Simulation summary

* CuGa2AsS2 (I-4m2): GAM median energy of optical transitions 4.606 eV
* Ge7Si5 (Pm, monoclinic), V_{Si}^0 (site 4 of 5), 24-atom simulation cell, Ge-rich chemical potentials: PBEsol defect formation energy 2.35 eV